HSE06 on r2SCAN geometries run on amorphous InGaZnO4, Ga atom (bonded to 4 O; 3.12 Å from the defect) at interstitial H (charge -1; as H on metal; nearest metals In at 1.9 Å, Ga at 2.0 Å, Zn at 2.6 Å, Ga at 3.1 Å and Zn at 3.4 Å) (remark: such values missed their lab check; a learned potential made the glass; usually not the lowest form at this charge) finished: quadrupole interaction constant C_Q of the ⁷¹Ga nucleus = 23.4 MHz
r2SCAN+rVV10 run on α-quartz SiO2(0001) at a coverage of 9.7 F nm⁻², etch step (*O)SiF3 + COF2(g) → *OCOF + SiF4(g) (COF2 breaking the last Si-O back bond; once the site has reacted with 1 HF), computational cell spanning 1.44 nm² in the surface plane (remark: not checked against measurements) finished: E_ads of the reactant (negative if bound) = -0.30 eV, relative energy of the separated products (separated reactants = 0) = -0.22 eV, reaction energy ΔEr (free reactants to adsorbed products, desorption excluded) = -0.55 eV, desorption energy E_des of the volatile product = 0.34 eV
rev-vdW-DF2 on r2SCAN+rVV10 geometries run on non-crystalline Si3N4, reaction Si-N + NH3 → Si-NH2 + H-N of one molecule with one Si-N bond, at a typical 1.74 Å bond making Si–N–Si angles of 109° and 130°, target Si bonded to 4 N, leaving N to 3 Si (remark: barely checked against measurements; a learned potential made the glass; other bonds change too; probably about 0.2 eV too low, to judge by coupled cluster on molecules; includes the molecule's move from another atom, where it may react more easily; the attacked bond doesn't fully break; a higher saddle may lie on the way) finished: energy barrier relative to the most stable pre-reaction complex at the bond = 1.28 eV
transition-state theory on r2SCAN+rVV10 run on clean Ru(0001), reaction Ru(tmm)(CO)3 → Ru(tmm)(CO)2* + CO* (Ru(tmm)(CO)3 = tricarbonyl(trimethylenemethane)ruthenium) at a full inhibitor layer of benzenethiol (bound by PhSH → C6H5* + S* + ½ H2; 1.9 per nm²), less one molecule per cell,, 1.57 nm² surface unit cell, gas-phase pressure of 10 Pa (remark: not checked against measurements; from a constrained structure, not a true saddle; with estimated vibrations) finished: Arrhenius activation energy of the reaction from the adsorbed state at 250 °C = 0.38 eV, log10 of the prefactor of the reaction from the adsorbed state in s⁻¹ at 250 °C = 13.1, log10 of the surface reaction rate constant relative to the adsorbed state, k in s⁻¹, T = 250 °C = 9.5, log10(k_−1/s⁻¹) for the reverse step at 250 °C = 9.0, log10 of the forward turnover frequency in s⁻¹ at 250 °C, neglecting the reverse reaction = 4.2
rev-vdW-DF2//r2SCAN+rVV10 run on fluorinated m-HfO2(-111) with 18.3 F/nm², reaction Hf(acnac)* + F* + Hacnac(g) → Hf(acnac)2* + HF(g) (acnac = 4-iminopent-2-en-2-olate) at a top Hf atom (originally bonded to already come out onto the surface, 6.3 Å from its site, and has 6 F), 1.31 nm² cell of a rebuilt version of the surface (remark: not checked against measurements; the surface has many rebuilt forms, and lower ones may exist; the surface is metastable, as it has a lower form) finished: reaction energy of the ligand's uptake = -0.70 eV